Computed values

With DFT (LDA), we obtain for FeGa3 [P42/mnm, #136] (+2.4% biaxial strain parallel to (001)) a hole mass (harmonic mean over directions) of 0.781 m_e.

Calculations on KScHf2O6 [Amm2, #38] with DFT (r2SCAN) yield a hole mass (harmonic mean over directions) of 1.754 m_e.

Calculations on CdZn5O6 [P3m1, #156] (+1% equibiaxial strain in (0001), other strain components zero) with DFT-PBE (remark: doubtful: the gap is so narrow that the bands may be inverted) yield a hole mass (harmonic mean over directions) of 0.307 m_e.

Calculations on LaBiAl2O6 [I-42m, #121] (under an applied pressure of 1.5 GPa) with SCAN (remark: doubtful) yield a hole mass (harmonic mean over directions) of 1.233 m_e.

Calculations on Sc2AlGaN4 [Cm, #8] with DFT-PBEsol yield a hole mass (harmonic mean over directions) of 0.423 m_e, a shear modulus (Hill average) of 138.7 GPa and a Young's modulus (Hill average) of 342.8 GPa.

With rev-vdW-DF2, we obtain for MgSiF6 [P4/mmm, #123] (remark: doubtful) a hole mass (harmonic mean over directions) of 2.529 m_e.

Calculations on Zn2SSe [P3m1] (+1.5% biaxial strain in the (0001) plane) with DFT-PBEsol yield a hole mass (harmonic mean over directions) of 0.319 m_e, an energy relative to the unstrained cell of 3.534 meV/atom and a mean in-plane stress, positive in tension of 2.048 GPa.

With RPBE, we obtain for In2O3 [P3121, #152] (-1% biaxial strain parallel to (11-20)) (remark: doubtful) a hole mass (harmonic mean over directions) of 2.019 m_e.

With DFT-PBEsol, we obtain for ordered Mg0.2Zn0.8Se [R3m, #160] (keeping the CdZn4Se5 lattice) a hole mass (harmonic mean over directions) of 0.257 m_e.

With revPBE, we obtain for GaBiO3 [R-3c, #167] a hole mass (harmonic mean over directions) of 0.988 m_e.

Calculations on NaLiNb2O6 [R3] with WC yield a hole mass (harmonic mean over directions) of 2.526 m_e.

With DFT (LDA), we obtain for GeSi2N4 [Pm, #6] (under an applied pressure of 6 GPa) a hole mass (harmonic mean over directions) of 1.078 m_e.

Experiment gives TiO2 (anatase, I41/amd) a hole mass of 0.8 m_e (298 K). With DFT-PBE, we obtain for TiO2 [P6222, #180] (remark: doubtful) a hole mass (harmonic mean over directions) of 1.723 m_e.

Calculations on GaAl3B4N8 [Pmm2, #25] with DFT (LDA) (remark: doubtful) yield a hole mass (harmonic mean over directions) of 0.822 m_e.

Calculations on TiSiC2 [R3m] (+1.6% uniaxial strain along [11-20], other dimensions held) with DFT-PBEsol yield a hole mass (harmonic mean over directions) of 1.358 m_e, an energy relative to the unstrained cell of 3.134 meV/atom and a uniaxial stress, positive in tension of 5.337 GPa.

With DFT (LDA), we obtain for Rb2PdC2 [P-3m1, #164] (keeping the K2PdC2 lattice) a hole mass (harmonic mean over directions) of 0.558 m_e.

With rSCAN, we obtain for Li2TaNbO6 [R-3, #148] (-3.6% strain along [0001], no Poisson relaxation) a hole mass (harmonic mean over directions) of 0.780 m_e.

Calculations on PbCdSe2 [P3m1, #156] with DFT-PBE yield a hole mass (harmonic mean over directions) of 0.657 m_e.

With GLLB-SC, we obtain for ordered Ge0.25Si0.75O2 [Cmmm, #65] (+2.4% biaxial strain parallel to (001)) a hole mass (harmonic mean over directions) of 1.970 m_e.

Calculations on ScNbO4 [P-4m2, #115] (under an applied pressure of 8 GPa) with rev-vdW-DF2 yield a hole mass (harmonic mean over directions) of 1.174 m_e.

Calculations on a sheet of Ga4TeSe2S with DFT-PBEsol yield a hole mass (harmonic mean over directions) of 0.203 m_e.

With DFT-PBEsol, we obtain for YAlO3 [Pnma] a hole mass (harmonic mean over directions) of 0.985 m_e.

Calculations on ordered W0.25Mo0.75S2 [P-6m2, #187] (uniaxial strain ∥ [11-20]: +1.5%) with GFN1-xTB (tight binding) (remark: doubtful: it relaxed to a cell whose proportions differ from the given one's by over 8%) yield a hole mass (harmonic mean over directions) of 0.845 m_e, an energy relative to the unstrained cell of 1.780 meV/atom and a uniaxial stress, positive in tension of 2.142 GPa.

Calculations on HfZrSn2O8 [P422, #89] with DFT-PBEsol (remark: doubtful) yield a hole mass (harmonic mean over directions) of 1.719 m_e.

With TPSS, we obtain for GeSi7C8 [Pm] (on the lattice of SnSi7C8) a hole mass (harmonic mean over directions) of 0.620 m_e.

Calculations on GeSi2O6 [C2] with DFT (LDA) (remark: doubtful) yield a hole mass (harmonic mean over directions) of 3.234 m_e.

Calculations on rock salt SrTe [Fm-3m, #225] (+1.5% biaxial strain parallel to (001)) with WC yield a hole mass (harmonic mean over directions) of 0.336 m_e.

Calculations on HfZr2TiO8 [C222, #21] (-3% equibiaxial strain in (001), other strain components zero) with mBJ (remark: doubtful) yield a hole mass (harmonic mean over directions) of 2.886 m_e.

Calculations on an atomically thin sheet of As6SSe4Te4 (keeping the Sb6SSe4Te4 lattice) with DFT (r2SCAN) (remark: doubtful: a control may not isolate what it is meant to, or may not be quite as described) yield a hole mass (harmonic mean over directions) of 0.945 m_e.

Calculations on MgZnSnO4 [Imma] with GLLB-SC (remark: doubtful) yield a hole mass (harmonic mean over directions) of 1.860 m_e.

With DFT-PBEsol, we obtain for RbGaO2 [Fd-3m, #227] (remark: doubtful) a hole mass (harmonic mean over directions) of 2.667 m_e.

Calculations on Ta3VO10 [Pm, #6] with DFT-PBEsol yield a hole mass (harmonic mean over directions) of 3.093 m_e.